DFT results

r²SCAN+rVV10 run on Li₂ThSnSe₄ (P2/m) finished: mean Bader charge on lithium atoms = 0.91 e, mean Bader charge on thorium atoms = 2.20 e, mean Bader charge on tin atoms = 0.96 e, mean Bader charge on selenium atoms = -1.24 e
DFT (r2SCAN) run on Na₂Cr₂SnSe₆ (C2/m) finished: mean Bader charge on sodium atoms = 0.86 e, mean Bader charge on chromium atoms = 1.29 e, mean Bader charge on tin atoms = 1.40 e, mean Bader charge on selenium atoms = -0.95 e
DFT (r2SCAN) run on Li5ScO4 (P2/m) finished: mean Bader charge on lithium atoms = 0.87 e, mean Bader charge on scandium atoms = 2.03 e, mean Bader charge on oxygen atoms = -1.60 e
DFT (r2SCAN) run on YCuS2 (P21/c) finished: mean Bader charge on yttrium atoms = 2.01 e, mean Bader charge on copper atoms = 0.44 e, mean Bader charge on sulfur atoms = -1.23 e
DFT (r2SCAN) run on Sr2MnPaS6 (P21/c) finished: mean Bader charge on strontium atoms = 1.57 e, mean Bader charge on manganese atoms = 1.38 e, mean Bader charge on protactinium atoms = 2.29 e, mean Bader charge on sulfur atoms = -1.13 e
r²SCAN+rVV10 run on C16H14N4O2 (P-1) finished: mean Bader charge on carbon atoms = 0.24 e, mean Bader charge on hydrogen atoms = 0.16 e, mean Bader charge on oxygen atoms = -1.23 e, mean Bader charge on nitrogen atoms = -0.89 e
r²SCAN+rVV10 run on CsBaAs₃ (C2/m) finished: mean Bader charge on cesium atoms = 0.73 e, mean Bader charge on barium atoms = 1.32 e, mean Bader charge on arsenic atoms = -0.69 e
DFT (r2SCAN) run on Ba₃PdGa₂ (C2/c) finished: mean Bader charge on barium atoms = 1.07 e, mean Bader charge on palladium atoms = -1.31 e, mean Bader charge on gallium atoms = -0.95 e
r²SCAN+rVV10 run on FrK3Te2 (Pmc21) finished: mean Bader charge on francium atoms = 0.70 e, mean Bader charge on potassium atoms = 0.77 e, mean Bader charge on tellurium atoms = -1.51 e
r²SCAN+rVV10 run on BaCd2Sb2 (P-3m1) finished: mean Bader charge on barium atoms = 1.31 e, mean Bader charge on cadmium atoms = 0.34 e, mean Bader charge on antimony atoms = -1.00 e
DFT (r2SCAN) run on SrPt₂Ga₂ (I4/mmm) finished: mean Bader charge on strontium atoms = 1.44 e, mean Bader charge on platinum atoms = -1.28 e, mean Bader charge on gallium atoms = 0.56 e
r²SCAN+rVV10 run on RbTlCdBr₄ (P2₁/m) finished: mean Bader charge on rubidium atoms = 0.86 e, mean Bader charge on thallium atoms = 0.70 e, mean Bader charge on cadmium atoms = 0.99 e, mean Bader charge on bromine atoms = -0.64 e
r²SCAN+rVV10 run on Ba2BiTaS6 (C2/m) finished: mean Bader charge on barium atoms = 1.54 e, mean Bader charge on bismuth atoms = 1.45 e, mean Bader charge on tantalum atoms = 2.25 e, mean Bader charge on sulfur atoms = -1.13 e
DFT (r2SCAN) run on Fe₂Rh₃Zn (P4/mmm) finished: mean Bader charge on iron atoms = 0.72 e, mean Bader charge on rhodium atoms = -0.62 e, mean Bader charge on zinc atoms = 0.41 e
DFT (r2SCAN) run on CaLa₅In₄ (P4/mmm) finished: mean Bader charge on lanthanum atoms = 0.90 e, mean Bader charge on indium atoms = -1.28 e
r²SCAN+rVV10 run on Ag(C₆H₆N₄)(PF₆) (P1̄) finished: mean Bader charge on silver atoms = 0.63 e, mean Bader charge on carbon atoms = 0.34 e, mean Bader charge on phosphorus atoms = 4.00 e, mean Bader charge on nitrogen atoms = -0.81 e, mean Bader charge on hydrogen atoms = 0.26 e, mean Bader charge on fluorine atoms = -0.83 e
DFT (r2SCAN) run on BaCoNiAs₂ (I4̄m2) finished: mean Bader charge on barium atoms = 1.30 e, mean Bader charge on cobalt atoms = 0.25 e, mean Bader charge on nickel atoms = 0.03 e, mean Bader charge on arsenic atoms = -0.79 e
DFT (r2SCAN) run on La₃Pd₄Al₂ (C2/m) finished: mean Bader charge on lanthanum atoms = 1.41 e, mean Bader charge on palladium atoms = -1.54 e, mean Bader charge on aluminum atoms = 0.96 e
DFT (r2SCAN) run on Mg₂Pt₃Ga (R3̄m) finished: mean Bader charge on magnesium atoms = 1.63 e, mean Bader charge on platinum atoms = -1.29 e, mean Bader charge on gallium atoms = 0.62 e
r²SCAN+U run on TiP3O9 (Cc) finished: mean Bader charge on titanium atoms = 2.21 e, mean Bader charge on phosphorus atoms = 3.91 e, mean Bader charge on oxygen atoms = -1.55 e
r²SCAN+U run on Cs₃FeO₄ (Imm2) finished: mean Bader charge on cesium atoms = 0.85 e, mean Bader charge on iron atoms = 1.82 e, mean Bader charge on oxygen atoms = -1.09 e
r²SCAN+U run on Li₆Co₂O₇ (P1̄) finished: mean Bader charge on lithium atoms = 0.89 e, mean Bader charge on cobalt atoms = 1.66 e, mean Bader charge on oxygen atoms = -1.24 e
DFT (r2SCAN) run on La₂NiPt₆B (R3̄m) finished: mean Bader charge on lanthanum atoms = 1.70 e, mean Bader charge on nickel atoms = 0.18 e, mean Bader charge on platinum atoms = -0.65 e, mean Bader charge on boron atoms = 0.33 e
r²SCAN+U+rVV10 run on RbTl2TiBr6 (P-1) finished: mean Bader charge on rubidium atoms = 0.85 e, mean Bader charge on thallium atoms = 0.71 e, mean Bader charge on titanium atoms = 1.82 e, mean Bader charge on bromine atoms = -0.68 e
DFT (r2SCAN) run on Sc₄Rh₇Sb₆ (Im3̄m) finished: mean Bader charge on scandium atoms = 1.61 e, mean Bader charge on rhodium atoms = -0.80 e, mean Bader charge on antimony atoms = -0.14 e
DFT (r2SCAN) run on La₂PdAu₃Sn₄ (P4̄m2) finished: mean Bader charge on lanthanum atoms = 1.62 e, mean Bader charge on palladium atoms = -0.78 e, mean Bader charge on gold atoms = -1.14 e, mean Bader charge on tin atoms = 0.25 e
DFT (r2SCAN) run on Y₂Pt₃Cu (P6₃/mmc) finished: mean Bader charge on yttrium atoms = 1.71 e, mean Bader charge on platinum atoms = -1.13 e, mean Bader charge on copper atoms = -0.02 e
r²SCAN+U run on YCrNpO6 (P-31c) finished: mean Bader charge on yttrium atoms = 2.33 e, mean Bader charge on chromium atoms = 1.88 e, mean Bader charge on neptunium atoms = 2.80 e, mean Bader charge on oxygen atoms = -1.17 e
r²SCAN+rVV10 run on NaZn₂(SO₃)₂(OH)·H₂O (P1̄) finished: mean Bader charge on sodium atoms = 0.90 e, mean Bader charge on zinc atoms = 1.43 e, mean Bader charge on hydrogen atoms = 0.63 e, mean Bader charge on sulfur atoms = 2.60 e, mean Bader charge on oxygen atoms = -1.35 e
DFT (r2SCAN) run on SrCaCuAs2 (Cmc21) finished: mean Bader charge on strontium atoms = 1.42 e, mean Bader charge on calcium atoms = 1.39 e, mean Bader charge on copper atoms = 0.04 e, mean Bader charge on arsenic atoms = -1.42 e
r²SCAN+rVV10 run on C₄H₄CdN₆S₄ (C2/c) finished: mean Bader charge on cadmium atoms = 1.09 e, mean Bader charge on carbon atoms = 0.68 e, mean Bader charge on nitrogen atoms = -0.97 e, mean Bader charge on hydrogen atoms = 0.49 e, mean Bader charge on sulfur atoms = 0.02 e
DFT (r2SCAN) run on Ca₅Zn₄Al (P4/mmm) finished: mean Bader charge on calcium atoms = 1.29 e, mean Bader charge on zinc atoms = -1.28 e, mean Bader charge on aluminum atoms = -1.32 e